Computed values

r2SCAN+rVV10 predicts that hexagonal SrLiP in P6_3/mmc has a shear modulus of 41 GPa and a modulus of elasticity of 96 GPa. DFT (r2SCAN) gives CeIrSi in P213 a shear modulus of 18 GPa and a modulus of elasticity of 51 GPa. DFT (r2SCAN) predicts that trigonal Al2ScGe2 in P-3m1 has a shear modulus of 39 GPa and a modulus of elasticity of 100 GPa. DFT (PBEsol) predicts that orthorhombic Ir3ZrMg2 in Cmmm has a shear modulus of 86 GPa and a modulus of elasticity of 222 GPa.